## Y<sub>3</sub>PtAu<sub>2</sub>In<sub>3</sub> intermetallic (space group #157), neutral Y antisite on the In site (Y<sub>In</sub>), 27 atoms per supercell
r2SCAN+D3(BJ)-ATM results
N(E) within ~0.4 eV of E<sub>F</sub>: 0.483 states/eV per atom

## barium magnesium lead oxide Ba<sub>6</sub>MgPbO<sub>2</sub> (space group #225)
PBEsol results
B<sub>0</sub>: 34 GPa

## AgPd5Cd2 (space group I4/mmm)
LDA results
remark: doubtful: it includes the strain energy of another functional's geometry
mixing energy relative to Ag<sub>3</sub>Cd and Pd<sub>3</sub>Cd in the Pm-3m structure: -31.48 meV per atom

## Mg2Cd4HgSe7 (space group R3m)
sX-LDA results
calculated max. energy gap near E<sub>F</sub>: 1.002 eV
calculated occupied-unoccupied gap: 1.002 eV

## Ta2RuFe3 (space group P63/mmc)
HSE12 results
net magnetization: 1.6 μB/atom

## epsilon-FeSi (space group P213), Ag substituting for Fe, 1 in 32
r2SCAN+rVV10 results
substitution energy E<sub>sub</sub>: 1.9 eV

## Sc<sub>4</sub>Ag<sub>2</sub>InAl intermetallic (space group #166), (10-10) face, 7.0 Å thick film
EV93 results
calculated E<sub>g</sub>: 0.0 eV

## FO<sub>3</sub>SeY(010) surface (space group #11), 10.5 Å thick film
r2SCAN results
conduction band minimum below the vacuum level: 2.6 eV

## calcium copper iridium oxide CaCu<sub>3</sub>Ir<sub>4</sub>O<sub>12</sub> (space group #204), Ag at the Cu position (Ag<sub>Cu</sub>), 1/6 substitution
PBEsol results
N(E) within ~0.4 eV of E<sub>F</sub>: 0.671 states/eV per atom

## Ag<sub>4</sub>Al intermetallic (space group #87), (110) face, 4.5 Å thick film
EAM (force field) results
surface energy: 1.1 J m⁻²

## Sc4BiTe3 (space group Cmmm)
LAK results
remark: doubtful: it includes the strain energy of another functional's geometry
formation energy: -0.9 eV/atom

## tantalum tungsten arsenide TaW<sub>5</sub>As<sub>6</sub> (space group #38)
PET-OMAD-S (machine-learned potential) results
B<sub>0</sub>: 202 GPa